| Crystal | Symmetry | System | Method | Result |
|---|---|---|---|---|
| Li3SH | Pm-3m | - | SCAN+rVV10 | formation energy -1.11 eV per atom |
| ordered AlTlS0.5Se1.5 | P3m1, #156 | -2% isotropic strain within the (0001) plane | r2SCAN | strain normal to the (0001) plane 1.118 % |
| MnLi5 | Cmmm | on the lattice of MnPt5 | r2SCAN | mean distance to the nearest neighbour 2.766 Å; mean distance from the Li site to its 12 nearest neighbours 2.775 Å |
| LaCuPb | P63mc, #186 | - | PBEsol | density of states within about 0.2 eV of the Fermi level 0.195 states/eV per atom |
| cubic ruthenium ditelluride | - | - | PET-OMAD-S (machine-learned potential) | longitudinal speed of sound in a polycrystal 4.821 km/s; transverse speed of sound in a polycrystal 2.836 km/s; elastic Debye temperature 334.9 K |
| Ti3Li | P4/mmm, #123 | - | LDA | density of states within about 0.2 eV of the Fermi level 1.243 states/eV per atom; mean Fermi velocity 1.692 10⁵ m/s |
| Ga5Al3TeSe7 | P3m1 | - | PET-OMat-S+D3(BJ) (machine-learned potential) | elastic constant C44 7.40 GPa; Poisson's ratio (Hill average) 0.268 |
| CuInSi2O6 | R32, #155 | - | SG4 | density of states within about 0.4 eV of the Fermi level 0.579 states/eV per atom |
| Cu2ZnSiSSe3 | Cm, #8 | - | r2SCAN+D3(BJ) | calculated band gap 1.09 eV |
| Au3GeS4 | I-42m, #121 | - | MACE-MPA-0 (machine-learned potential) | volume 22.3 Å³ per atom |
| YGa | Cmcm | - | HSE06 | density of states within about 0.2 eV of the Fermi level 0.588 states/eV per atom |
| Ca2BiSb2 | Immm, #71 | +2.4% isotropic strain within the (100) plane | r2SCAN | density of states within about 0.2 eV of the Fermi level 0.420 states/eV per atom; energy relative to the unstrained cell 6.917 meV/atom; mean in-plane stress, positive in tension 1.454 GPa |
| ordered Cs0.25K0.25Rb0.5LiTe | I4mm, #107 | -1.5% isotropic strain within the (001) plane | PET-OMat-S (machine-learned potential) | volume 32.7 Å³ per atom |
| Y2Sc2Sn2N | I4/mmm, #139 | - | PBEsol | phonon-limited resistivity at 300 K 72.6 μΩ cm |
| V2MoFe | Fm-3m, #225 | - | r2SCAN | lattice constant a 5.903 Å; density 8.193 g/cm³; mean distance to the nearest neighbour 2.556 Å |
| NiCu | Pmma, #51 | - | HSE06 | formation energy 0.17 eV per atom |